{"formula": "Na2NbO6Ta", "sg": "Pm", "xc": "BLYP", "average electron effective mass [m_0]": 0.47}
{"formula": "ZrO2", "sg": "P42/nmc", "xc": "DFT (LDA)", "average electron effective mass [m_0]": 0.75}
{"formula": "InN4ScY2", "sg": "R-3m", "xc": "DFT (r2SCAN)", "average electron effective mass [m_0]": 0.43}
{"formula": "CaO6Sn2Sr", "sg": "Fm-3m", "xc": "DFT (PBE)", "average electron effective mass [m_0]": 0.19}
{"formula": "Al3As2InP2", "sg": "Pm", "case": "+2.4% biaxial strain in the (001) plane", "xc": "MS2", "average electron effective mass [m_0]": 0.35}
{"formula": "TiSiO4", "sg": "C2", "xc": "DFT (PBEsol)", "remark": "doubtful", "average electron effective mass [m_0]": 6.02}
{"formula": "Cs2F6Pd", "sg": "Fm-3m", "case": "+2% uniaxial strain along [111], other dimensions held", "xc": "SCAN", "average electron effective mass [m_0]": 3.31}
{"formula": "AlCl3", "sg": "C2/m", "case": "at 4 GPa", "xc": "PBE+D3", "average electron effective mass [m_0]": 0.78}
{"formula": "BaHfO6SrZr", "sg": "Pmmm", "case": "-0.5% uniaxial strain along [001]", "xc": "DFT (LDA)", "average electron effective mass [m_0]": 0.47}
{"formula": "In8SSe6Te", "sg": "R3m", "xc": "PBE+D3(BJ)", "average electron effective mass [m_0]": 0.08}
{"formula": "Ba2O9SrTi3", "sg": "Cmmm", "case": "at 16 GPa", "xc": "DFT (PBE)", "average electron effective mass [m_0]": 0.55}
{"formula": "Ge3MgO6Zn2", "sg": "P3m1", "xc": "vdW-DF-cx", "average electron effective mass [m_0]": 0.79}
{"formula": "O9Pb3SnTi2", "sg": "Cm", "case": "+3% shear strain between [001] and [010]", "xc": "DFT (PBEsol)", "remark": "doubtful", "average electron effective mass [m_0]": 1.45}
{"formula": "CdS4Zn3", "sg": "P3m1", "xc": "DFT (PBEsol)", "average electron effective mass [m_0]": 0.16}
{"formula": "Al2O6PbZr", "sg": "R32", "xc": "DFT (PBE)", "average electron effective mass [m_0]": 1.40}
{"formula": "BeS", "sg": "P42/mnm", "xc": "DFT (PBEsol)", "average electron effective mass [m_0]": 0.47}